DFT results

With transition-state theory on HSE06-D3(BJ)//r2SCAN+rVV10, we obtain for the reaction [CH3O3S]* + Ru(tmm)(CO)3 → [CH3O3S]Ru(tmm)(CO)2* + CO (Ru(tmm)(CO)3 = tricarbonyl(trimethylenemethane)ruthenium) at a full inhibitor layer of methanesulfonic acid (bound by MeSO3H + OH* → CH3SO3* + H2O; 3.4 per nm²) on amorphous SiO2 with 4.1 OH per nm² (1.45 nm² cell, gas at 10 Pa) (remark: not checked against measurements; from a constrained structure, not a true saddle; one patch of a glass that a learned potential made; the slab has a lower form; with estimated vibrations) an activation energy of the reaction from the adsorbed state, from the local Arrhenius slope at 250 °C of 2.41 eV, a log k (base 10, k in s⁻¹) for the surface reaction from the adsorbed state at 250 °C of -11.3, a log10 kr (reverse reaction, kr in s⁻¹) at 250 °C of 8.0 and a log10 γ (γ = reaction probability per collision) at 250 °C of -23.3.